When wurtzite-structure Al0.75Sc0.25N with 16.7% of its cation sites occupied by Y ((0001) film, in-plane biaxial strain 0%, a single quasi-random Al28Sc12Y8N48 configuration, best (lowest) unconstrained path found for reversing P in 48 f.u.) is calculated with PBEsol (remark: not checked against measurements), the switching barrier Eb is 47.3 meV per formula unit.

We ran r2SCAN+rVV10 on polar orthorhombic (Pca2_1) ZrO2, Y on 6.25% of cation sites, Ti on 3.12% of cation sites, compensating O vacancies on 1.56% of O sites (fully relaxed at zero stress, one Zr29Y2TiO63 special quasirandom structure, uniform switching path that exchanges the polar and spacer layers) (remark: not checked against measurements) and found that its switching barrier Eb is 21.1 meV per formula unit, its relative energy of the reversed state (initial state = 0, dopants not redistributed) is 7.9 meV per formula unit and its half the switched polarization along c is 47.4 μC cm⁻².

When wurtzite AlN alloyed with Zn and Ti at 4.17% and 4.17% of the cation sites, respectively (σ = 0, Al44Zn2Ti2N48 SQS (one configuration), lowest path found for P reversal of 48 f.u., no constraint on the path) is calculated with LDA (remark: not checked against measurements), the switching barrier Eb is 88.7 meV per formula unit.

When Ti-doped polar orthorhombic HfO2 (Pca2₁) with Ti on 25% of cation sites (zero stress, single Hf24Ti8O64 SQS, homogeneous polarization switching via Pbcm, O ions crossing the cation planes) is calculated with LDA (remark: not checked against measurements), the switching barrier Eb is 116.4 meV per formula unit, the relative energy of the reversed state (initial state = 0, dopants not redistributed) is -1.5 meV per formula unit and the half the switched polarization along c is 67.8 μC cm⁻².

When polar orthorhombic (Pca21) Hf0.5Zr0.5O2 with Lu on 12.5% of the cation sites and Ta on 12.5% of the cation sites (stress-free, one quasi-random Hf12Zr12Lu4Ta4O64 cell, uniform polarization reversal with oxygen crossing the cation planes, through Pbcm) is calculated with PBEsol (remark: not checked against measurements), the switching barrier Eb is 145.6 meV per formula unit, the relative energy of the reversed state (initial state = 0, dopants not redistributed) is -0.3 meV per formula unit and the half the switched polarization along c is 66.9 μC cm⁻².

We ran LDA on wurtzite-structure AlN alloyed with La at 8.33% cation-site occupancy, La atoms filling entire columns along c (stress-free conditions, Al44La4N48 computational cell, 48 formula units reversing polarization by the lowest-barrier unconstrained path located) (remark: not checked against measurements) and found that its switching barrier Eb is 78.5 meV per formula unit.

We ran r2SCAN+rVV10 on Pca2_1 ZrO2:Ce (6.25% of cation sites) with the dopants placed in successive adjacent cation planes perpendicular to the polar phase's c axis (stress-free conditions, Zr30Ce2O64 computational cell, 32 formula units reversing polarization by the lowest-barrier unconstrained path located) (remark: not checked against measurements; its saddle is one of uniform reversal) and found that its switching barrier Eb is 27.8 meV per formula unit.

When wurtzite GaN with Sc on 25% of the cation sites ((0001) film at +1% biaxial strain, one quasi-random Ga36Sc12N48 cell, lowest unconstrained path found for polarization reversal in 48 formula units) is calculated with r2SCAN+rVV10 (remark: not checked against measurements), the switching barrier Eb is 91.2 meV per formula unit.

When polar orthorhombic (Pca21) HfO2 with Nd on 12.5% of the cation sites and compensating vacancies on 3.12% of the O sites (stress-free, one quasi-random Hf28Nd4O62 cell, lowest unconstrained path found for polarization reversal in 32 formula units) is calculated with r2SCAN+rVV10 (remark: not checked against measurements; the polar phase is strongly distorted), the switching barrier Eb is 65.0 meV per formula unit.

When wurtzite AlN with Be on 16.7% of the cation sites and Hf on 16.7% of the cation sites (stress-free, one quasi-random Al32Be8Hf8N48 cell, lowest unconstrained path found for polarization reversal in 48 formula units) is calculated with r2SCAN+rVV10 (remark: not checked against measurements), the switching barrier Eb is 41.7 meV per formula unit.

We ran LDA on Gd-doped polar orthorhombic Hf0.5Zr0.5O2 (Pca2₁) with Gd on 6.25% of cation sites and charge-compensating vacancies on 1.56% of O sites ((001)-oriented film at -1% epitaxial strain, biaxial, one Hf15Zr15Gd2O63 special quasirandom structure, uniform switching in which polar layers become spacers and vice versa) (remark: not checked against measurements) and found that its switching barrier Eb is 44.2 meV per formula unit, its relative energy of the reversed state (initial state = 0, dopants not redistributed) is 23.4 meV per formula unit and its half the switched polarization along c is 53.2 μC cm⁻².

We ran LDA on wurtzite AlN alloyed with Mg and Sn at 12.5% and 12.5% of the cation sites, respectively (σ = 0, Al36Mg6Sn6N48 SQS (one configuration), lowest path found for P reversal of 48 f.u., no constraint on the path) (remark: not checked against measurements) and found that its switching barrier Eb is 75.8 meV per formula unit.

When polar orthorhombic (Pca2_1) ZrO2, Y on 3.12% of cation sites, Ga on 3.12% of cation sites, compensating O vacancies on 1.56% of O sites (zero stress, single Zr30YGaO63 SQS, homogeneous polarization switching via the tetragonal phase) is calculated with r2SCAN (remark: not checked against measurements), the switching barrier Eb is 23.7 meV per formula unit, the relative energy of the reversed state (initial state = 0, dopants not redistributed) is 20.2 meV per formula unit and the half the switched polarization along c is 40.6 μC cm⁻².

We ran LDA on polar orthorhombic (Pca21) HfO2 with Ce on 6.25% of the cation sites ((001) film at -1% biaxial strain, one quasi-random Hf30Ce2O64 cell, uniform polarization reversal with the polar and spacer layers swapping roles) (remark: not checked against measurements) and found that its switching barrier Eb is 63.5 meV per formula unit, its relative energy of the reversed state (initial state = 0, dopants not redistributed) is 0.0 meV per formula unit and its half the switched polarization along c is 56.4 μC cm⁻².

When polar orthorhombic (Pca21) Hf0.5Zr0.5O2 with Al on 6.25% of the cation sites and compensating vacancies on 1.56% of the O sites ((001) film at 0% biaxial strain, one quasi-random Hf15Zr15Al2O63 cell, uniform polarization reversal through the tetragonal structure) is calculated with LDA (remark: not checked against measurements; the tetragonal structure is distorted), the switching barrier Eb is 50.1 meV per formula unit, the relative energy of the reversed state (initial state = 0, dopants not redistributed) is 38.4 meV per formula unit and the half the switched polarization along c is 47.3 μC cm⁻².

We ran LDA on wurtzite-structure AlN with 37.5% of its cation sites occupied by Sc (σ = 0, Al30Sc18N48 SQS (one configuration), lowest path found for P reversal of 48 f.u., no constraint on the path) (remark: not checked against measurements; its saddle is one of uniform reversal) and found that its switching barrier Eb is 23.7 meV per formula unit.

We ran r2SCAN on polar orthorhombic HfO2 containing Zr on 75% of the cation sites in a planar arrangement, adjacent cation planes normal to the b axis being filled in turn (stress-free conditions, Zr24Hf8O64 computational cell, 32 formula units reversing polarization by the lowest-barrier unconstrained path located) (remark: not checked against measurements) and found that its switching barrier Eb is 48.8 meV per formula unit.

We ran r2SCAN+rVV10 on wurtzite-structure AlN with 4.17% of its cation sites occupied by In (zero stress, single Al46In2N48 SQS, homogeneous polarization switching via the nonpolar h-BN-like phase) (remark: not checked against measurements) and found that its switching barrier Eb is 249.4 meV per formula unit, its relative energy of the reversed state (initial state = 0, dopants not redistributed) is 0.0 meV per formula unit and its half the switched polarization along c is 133.9 μC cm⁻².

When wurtzite GaN with Zn on 8.33% of the cation sites and O on 8.33% of the anion sites (zero stress, single Ga44Zn4N44O4 SQS, homogeneous polarization switching via the nonpolar h-BN-like phase) is calculated with LDA (remark: not checked against measurements), the switching barrier Eb is 439.1 meV per formula unit and the relative energy of the reversed state (initial state = 0, dopants not redistributed) is 0.1 meV per formula unit.

When Fe-doped polar orthorhombic HfO2 (Pca2₁) with Fe on 6.25% of cation sites and charge-compensating vacancies on 1.56% of O sites (zero stress, single Hf30Fe2O63 SQS, homogeneous polarization switching via the tetragonal phase) is calculated with PBEsol (remark: not checked against measurements; the tetragonal structure is distorted), the switching barrier Eb is 56.4 meV per formula unit, the relative energy of the reversed state (initial state = 0, dopants not redistributed) is 5.6 meV per formula unit and the half the switched polarization along c is 50.4 μC cm⁻².

We ran LDA on polar o-phase (Pca21) Hf0.25Zr0.75O2 containing uncompensated O vacancies at a site concentration of 4.69% (zero stress, single Zr24Hf8O61 SQS, homogeneous polarization switching via the tetragonal phase) (remark: not checked against measurements) and found that its switching barrier Eb is 49.7 meV per formula unit, its relative energy of the reversed state (initial state = 0, dopants not redistributed) is 0.3 meV per formula unit and its half the switched polarization along c is 60.1 μC cm⁻².

When Al-doped polar orthorhombic ZrO2 (Pca2₁) with Al on 6.25% of cation sites and charge-compensating vacancies on 1.56% of O sites ((001)-oriented film at +1% epitaxial strain, biaxial, one Zr30Al2O63 special quasirandom structure, uniform switching in which polar layers become spacers and vice versa) is calculated with HSE06 on r2SCAN+rVV10 geometries (remark: not checked against measurements), the switching barrier Eb is 10.2 meV per formula unit.

We ran r2SCAN on Ce-doped polar orthorhombic Hf0.5Zr0.5O2 (Pca2₁) with Ce on 6.25% of cation sites ((001)-oriented film at +1% epitaxial strain, biaxial, one Hf15Zr15Ce2O64 special quasirandom structure, uniform switching in which polar layers become spacers and vice versa) (remark: not checked against measurements; the band's highest image may be no saddle) and found that its switching barrier Eb is 53.0 meV per formula unit.

When wurtzite-structure AlN with 16.7% of its cation sites occupied by In ((0001) film, in-plane biaxial strain -1%, a single quasi-random Al40In8N48 configuration, best (lowest) unconstrained path found for reversing P in 48 f.u.) is calculated with PBEsol (remark: not checked against measurements), the switching barrier Eb is 98.9 meV per formula unit.